Simulation summary

Al₅InP₆ (Cm) by GFN1-xTB (tight binding) => lowest optical phonon frequency at Γ (imaginary shown as negative) 57.14 1/cm
NaRbCO₃ (P3m1), -1% uniaxial strain along [0001] by HSE06@PBE => computed band gap 4.76 eV
InGa7Se4S4 (Cm), -2% uniaxial strain along [010] by PBE+D3(BJ) => length of lattice vector b 3.633 Å, lattice constant c 6.459 Å, ρ_calc 4.655 g/cm3, ⟨d_NN⟩ 2.399 Å, shortest Se nearest-neighbour distance 2.436 Å, maximum first-shell bond length around selenium 2.602 Å
CuPt-ordered InGaSb2 (R3m), +0.75% biaxial strain in the (0001) plane by PBEsol => lowest optical phonon frequency at Γ (imaginary shown as negative) 35.46 1/cm
Mg6P3As (R-3m) by PBE+D3(BJ) (remark: doubtful: it includes the strain energy of another functional's geometry) => formation energy per atom -0.34 eV atom⁻¹
HgMg₅STe₂Se₃ (Cm), -2.4% biaxial strain in the (100) plane by PBEsol => maximum first-shell bond length around sulfur 2.495 Å, strain perpendicular to the (100) plane 2.851 %
Fe₂PCl (P4mm), -2% uniaxial strain along [110] by LDA => density of states within about 0.2 eV of the Fermi energy 0.692 states/eV per atom, avg. Fermi velocity v_F 2.379 10⁵ m/s, electron spin polarization in an energy window around E_F -27.33 %, largest on-site spin moment 2.009 μB
Zr2In3Al3 (P-4m2), -1.5% uniaxial strain along [001] by PET-OMAD-S (machine-learned potential) => mean atomic volume 19.2 Å3/atom
SnSiO₄ (Cmmm), +1% biaxial strain in the (010) plane, other dimensions held by GW (G0W0@LDA) => computed E_g^dir 3.932 eV
HfSeTe, two-dimensional structure, +2.4% biaxial strain in its plane by PET-OMAD-S (machine-learned potential) => E(ε) − E(0) 8.518 meV atom⁻¹, average in-plane stress σ_2D (+ tensile, − compressive) 1.332 N/m
GaInSe₂ (R3m) by r2SCAN+D3(BJ)-ATM => mean atomic volume 27.1 Å3/atom
CrBa₂SbO₆ (Fm3̄m) by PBE+U => a-axis length 8.158 Å
EuGe₂Si₄C₈ (Imm2) by PBE+U => formation energy per atom 0.35 eV atom⁻¹
MnTiMg₂O₆ (P4/mmm) by WC (remark: not the ground state) => largest on-site spin moment 2.574 μB
Pb2ZrTiO6 (Pmm2) by LDA (remark: doubtful) => m_e* 0.86 m_0
CoRu₂Hf₃As₃ (Amm2), +0.75% biaxial strain in the (001) plane by MACE-MPA-0 (machine-learned potential) => mean atomic volume 16.0 Å3/atom
calomel (HgCl), -2% biaxial strain in the (100) plane by r2SCAN+D3(BJ) (remark: doubtful) => reciprocal of the direction-averaged inverse hole effective mass 1.088 m_0
WTi₃Zr₃N₇ (Cm) by r2SCAN => density of states within about 0.4 eV of the Fermi energy 0.433 states/eV per atom
GeAl₂SnO₆ (R3) by BLYP => m_e* 0.73 m_0
Ge3SiO8 (C2/m), +2.25% uniaxial strain along [100] by LDA => m_e* 0.30 m_0
Ni₃Zr₄P₈ (P4̄m2) by SevenNet-l3i5 (machine-learned potential) => mean atomic volume 15.3 Å3/atom
RuSi₂ (Fm3̄m) by PET-MAD-S 1.6 (machine-learned potential) (remark: doubtful: the cell is unstable against strain in DFT) => c11 137.1 GPa, c12 142.2 GPa, c44 -32.80 GPa
SrBr₂ (Fm3̄m), on the lattice of SrCl2 by GW (G0W0@PBE) => computed band gap 6.43 eV
AgCuAuSn (F-43m) by rSCAN => density of states within about 0.2 eV of the Fermi energy 0.221 states/eV per atom, avg. Fermi velocity v_F 11.60 10⁵ m/s